First-principles data

Crystal & Case & Method & Remark & Result \\
\hline
non-crystalline InGaZnO$_{4}$ formed by cooling at 3 kelvin per picosecond & O atom (bonded to 1 In, 1 Ga and 1 Zn at 1.81 to 2.03 Å), defect-free, quenched sample 4 & HSE06 on r2SCAN geometries & such values missed their lab check; a learned potential made the glass & quadrupole coupling C_Q of ¹⁷O 5.68 MHz \\
amorphous In-Zn oxide (In:Zn = 1:5) & O atom (neighbours Zn at 1.84 Å (which has 3 O), Zn at 1.96 Å (4 O), Zn at 1.99 Å (3 O), Zn at 2.03 Å (4 O); 1.88 Å from the defect) at an O vacancy (charge 0; the missing O was bonded to 1 In and 4 Zn; nearest metals Zn at 1.7 Å, Zn at 1.7 Å, In at 2.3 Å, Zn at 2.3 Å and Zn at 2.4 Å) & LAK on r2SCAN geometries & such values missed their lab check; a learned potential made the glass; it may ionize in a larger cell & quadrupole coupling C_Q of ¹⁷O -2.71 MHz; field-gradient asymmetry η 0.35 \\
a-InZnO (In:Zn = 5:1) & O atom (bonded to 2 In and 2 Zn; 2.97 Å from the defect) at interstitial H (charge -1; as H on metal; nearest metals Zn at 1.6 Å, In at 1.9 Å, In at 2.9 Å, Zn at 3.1 Å and In at 3.5 Å) & HSE06 on r2SCAN geometries & such values missed their lab check; a learned potential made the glass; usually not the lowest form at this charge; the sign means little, as η is near 1 & quadrupole coupling C_Q of ¹⁷O -1.97 MHz \\
In-Ga-Zn oxide (amorphous, 3:1:2 metal atomic ratio) & O atom (bonded to 2 In and 1 Zn; 3.90 Å from the defect) at an O vacancy (charge +2; the missing O was bonded to 1 In, 2 Ga and 1 Zn; nearest metals Zn at 2.0 Å, In at 2.1 Å, Ga at 2.2 Å, Ga at 2.3 Å and In at 3.7 Å) & LAK on r2SCAN geometries & such values missed their lab check; a learned potential made the glass; includes a lasting rearrangement of the glass & quadrupole coupling C_Q of ¹⁷O 3.95 MHz \\
In-Ga-Zn oxide (amorphous, 10:1:1 metal atomic ratio) & O atom (bonded to 3 In at 2.19 to 2.25 Å), defect-free, quenched sample 4 & r2SCAN with semicore states & such values missed their lab check; a learned potential made the glass & quadrupole coupling C_Q of ¹⁷O 4.57 MHz \\
In-Ga-Zn oxide (amorphous, 1:2:1 metal atomic ratio) & O atom (neighbours Ga at 1.87 Å (which has 4 O), In at 2.11 Å (5 O), In at 2.22 Å (6 O), In at 2.58 Å (4 O); 2.07 Å from the defect) at an O vacancy (charge 0; the missing O was bonded to 3 In and 1 Ga; nearest metals In at 1.3 Å, Ga at 2.0 Å, In at 2.4 Å, In at 2.5 Å and Zn at 3.1 Å) & LAK on r2SCAN geometries & such values missed their lab check; a learned potential made the glass & quadrupole coupling C_Q of ¹⁷O 4.30 MHz; field-gradient asymmetry η 0.37 \\
In-Ga-Zn oxide (amorphous, 1:1:4 metal atomic ratio) & O atom (bonded to 1 In, 1 Ga and 1 Zn; 2.90 Å from the defect) at an O vacancy holding one H (charge +1; as H on metal; the missing O was bonded to 1 In and 2 Zn; nearest metals Zn at 1.8 Å, In at 2.0 Å, Zn at 3.0 Å, Zn at 3.1 Å and Ga at 3.1 Å) & r²SCAN & such values missed their lab check; a learned potential made the glass & quadrupole coupling C_Q of ¹⁷O 4.93 MHz; field-gradient asymmetry η 0.29 \\
a-InZnO (In:Zn = 1:3) & O atom (bonded to 2 In and 3 Zn; 3.86 Å from the defect) at interstitial H (charge +1; as a hydroxyl; nearest metals Zn at 2.5 Å, In at 2.6 Å, Zn at 2.6 Å, Zn at 2.6 Å and Zn at 2.6 Å) & HSE06 on r2SCAN geometries & such values missed their lab check; a learned potential made the glass & quadrupole coupling C_Q of ¹⁷O -1.72 MHz \\